Computed values

The (010) surface of Ba2Sn in Pnma (5.5 Å film) was studied in MACE-MPA-0 (machine-learned potential), where its surface energy σ equals 0.30 J/m^2.
Within MACE-MPA-0 (machine-learned potential), the (0 0 1) face of MgPb intermetallic in Pmma (d_slab = 10.7 Å) is found to have a surface energy σ of 0.36 J/m^2.
Within PET-OMAD-S (machine-learned potential), the (111) surface of Al3Ag in Pm-3m (7.0 Å film) is found to have a surface energy σ of 0.76 J/m^2.
The (001) surface of Cu5Zn2 in C2/m (5.8 Å film) was studied in GGA-PBEsol, where its surface energy σ equals 1.72 J/m^2.
The (001) surface of alpha-PbO2-type SnO2 in Pbcn (7.9 Å film) was studied in CHGNet 0.3.0 (machine-learned potential), where its surface energy σ equals 1.05 J/m^2.
Within GGA-PBE, a (11-20)-oriented Ga5As4Sb surface in R3m (d_slab = 6.2 Å) is found to have a surface energy σ of 0.53 J/m^2.
The (010) surface of Ti2SiGe in C2/m (3.6 Å film) was studied in PW91 (remark: doubtful: it includes the strain energy of another functional's geometry), where its surface energy σ equals 1.50 J/m^2.
Within r²SCAN, the (110) surface of TaC in F-43m (10.1 Å film) (remark: doubtful: it includes the strain energy of another functional's geometry) is found to have a surface energy σ of 2.45 J/m^2. Experiment gives TaC (phase not stated) a mean surface energy of 1.29 J/m² (1373 K).
Within r²SCAN, a (11-20)-oriented BeZn2SSe2 surface in P3m1 (d_slab = 7.6 Å) is found to have a surface energy σ of 0.31 J/m^2.
Within r²SCAN, the (1 0 0) face of TaW2Mo2 intermetallic in C2/m (d_slab = 6.5 Å) is found to have a surface energy σ of 3.73 J/m^2.
a (0 1 0)-oriented Al3As2Sb surface in Imm2 (d_slab = 6.2 Å) was studied in revTPSS (remark: doubtful: it includes the strain energy of another functional's geometry), where its surface energy σ equals 0.76 J/m^2.
a (1 0 0)-oriented D022 VAl3 surface (d_slab = 9.4 Å) was studied in r²SCAN, where its surface energy σ equals 2.10 J/m^2.
Within GGA-PBEsol, the (0 0 1) face of yttrium boride YB12 in Fm-3m (d_slab = 11.2 Å) is found to have a surface energy σ of 3.89 J/m^2.
The (1 0 0) face of Fe2CoNi intermetallic in I-4m2 (d_slab = 5.2 Å) was studied in MEAM (force field), where its surface energy σ equals 2.32 J/m^2.
Within r2SCAN+rVV10, the (0001) surface of hcp Ru in P63/mmc (12.9 Å film) is found to have a surface energy σ of 3.16 J/m^2.
Within GGA-PBEsol, a (11-20)-oriented MnTiAsSb surface in P3m1 (d_slab = 5.6 Å) (remark: doubtful: it includes the strain energy of another functional's geometry) is found to have a surface energy σ of 1.47 J/m^2.